Simulation summary

Compound & Symmetry & System & Theory & Remark & Result \\
\hline
Ba4 Ge1 O8 Si1 & Pmn21, no. 31 & - & r²SCAN+rVV10 & doubtful: the cell and its end members may not have kept one structure & enthalpy of mixing ΔH_mix from the Pnma end members Ba2SiO4 and Ba2GeO4 3.021 meV/atom \\
Ba3RaF8 & Pm-3m & - & HSE06 & - & highest zone-center phonon frequency of the computed cell 316.6 1/cm; enthalpy of mixing ΔH_mix from the Fm-3m end members RaF2 and BaF2 2.451 meV/atom \\
Br2 Li4 N1 Na1 & R-3m, no. 166 & - & HSE06 & - & cell volume per atom 16.5 Å³ per atom \\
O6 Sb2 Sn1 Sr1 & R3, no. 146 & - & PBEsol & - & cell volume per atom 17.0 Å³ per atom \\
Mg1 Zn1 Zr2 & P4mm, no. 99 & - & r2SCAN & - & formation enthalpy -0.12 eV atom⁻¹ \\
InGa3N3As & P3m1 & - & PET-OMat-S (machine-learned potential) & - & formation enthalpy -0.11 eV atom⁻¹ \\
33R-silicon carbide & - & -0.5% equibiaxial strain in (11-20) & r2SCAN & - & frequency of the lowest Γ-point optical mode (negative values denote imaginary frequencies) 85.95 1/cm \\
In4AlPAs4 & Imm2 & at 4.5 GPa & HSE06 & - & lattice constant a 4.140 Å; b-axis length 4.140 Å; lattice parameter c 29.30 Å; calculated density 5.402 g cm⁻³; mean NN distance 2.516 Å; shortest In–neighbor distance in the first coordination shell 2.516 Å \\
triclinic magnesium pyrovanadate & - & uniaxially strained by +1.6% along [100] & PBEsol & - & computed smallest direct gap 2.759 eV \\
Ti2Co & I4/mmm & - & r2SCAN & without LO-TO splitting & highest Γ-point phonon frequency 342 1/cm \\
Al1 V1 Zn2 & P4/mmm, no. 123 & - & PET-OMAD-S (machine-learned potential) & - & bulk modulus K 130 GPa \\
SmNi2P2 & Fmmm & +1% biaxial strain in the (001) plane & PBEsol & - & D(E) averaged from about 0.4 eV below to about 0.4 eV above E_F 1.740 states/eV per atom; largest atomic spin magnetic moment 5.429 μ_B; total energy per atom referenced to zero strain 2.136 meV/atom; average of the two in-plane principal stresses (tension taken as positive) 2.320 GPa \\